When GeSnO4 (P2_1/c, no. 14) is calculated with PBE, the average volume per atom is 11.1 Å³/atom.

When TiMo2 (Fmmm) is calculated with PET-OMat-S (machine-learned potential), the average volume per atom is 15.9 Å³/atom.